First-principles data

According to r2SCAN, Cr2NiSb3 in R32 has a theoretical density of 7.43 g cm⁻³, an energy relative to competing phases of 51 meV per atom, an atomization energy per atom of 3.34 eV atom⁻¹ and a density of states at the Fermi level of 0.34 per eV per atom.
According to r2SCAN with independent particles and HSE06's gap, where absorption reaches 1 per μm, silver sodium nitrite (NaAg(NO2)2) in Cm (gap: HSE06, wavelength: 589, thickness: 500) (remark: by direct transitions alone, 0.03 eV above the indirect gap) has an absorption onset (α = 1 μm⁻¹) of 3.48 eV.
At the r2SCAN+rVV10 level, PCl9 in C2 shows a magnetic moment per atom of 0.00 μ_B/atom.
According to PBE, Na4SiSe4 in P-421c has a theoretical density of 3.05 g cm⁻³, an energy relative to competing phases of -6 meV per atom and an atomization energy per atom of 3.12 eV atom⁻¹.